layered antiperovskite Na4OI2; DD-r2SCANH with spin-orbit coupling; bandgap difference (lowest direct − fundamental, DD-r2SCANH) 0.00 eV
CdBe3Se4 (Pmn21, #31); DD-r2SCANH with spin-orbit coupling; bandgap difference (lowest direct − fundamental, DD-r2SCANH) 0.00 eV
CaGa2AlON3 (P63mc, #186); DD-r2SCANH with spin-orbit coupling; bandgap difference (lowest direct − fundamental, DD-r2SCANH) 0.00 eV
Ac2O2Te (I4/mmm); DD-r2SCANH with spin-orbit coupling; bandgap difference (lowest direct − fundamental, DD-r2SCANH) 0.07 eV